According to HSE06, the Au-C pair (Au_Si–C_Si) in diamond cubic Si (charge state 0, total spin 1/2, point group approx. Cs) has a net unpaired spin on all gold atoms combined of 0.18 electrons, a net unpaired spin on all carbon atoms combined of 0.01 electrons and a net unpaired spin on all silicon atoms combined of 0.81 electrons.

At the DD-PBE0 on HSE06 geometries level, an Au-on-Ga substitution in indium gallium zinc oxide (InGaZnO4) [P2/m, no. 10] (row-ordered Ga/Zn, charge state +1, S = 1/2, approximate Cs symmetry) shows a net unpaired spin on all gold atoms combined of 0.24 electrons, a net unpaired spin on all gallium atoms combined of -0.01 electrons, a net unpaired spin on all indium atoms combined of 0.00 electrons, a net unpaired spin on all oxygen atoms combined of 0.74 electrons and a net unpaired spin on all zinc atoms combined of 0.03 electrons.

According to DD-PBE0 on HSE06 geometries, an Au-on-Hf substitution in m-HfO2 (defect charge -2, electron spin 1/2, point symmetry ~C1) has a net unpaired spin on all gold atoms combined of 0.55 electrons, a net unpaired spin on all hafnium atoms combined of 0.02 electrons and a net unpaired spin on all oxygen atoms combined of 0.43 electrons.